Computed values

formula  space group  theory  net magnetic moment μ [Bohr magnetons per atom]
Ca3MgTi2O8  P2_1/c  r2SCAN  0.00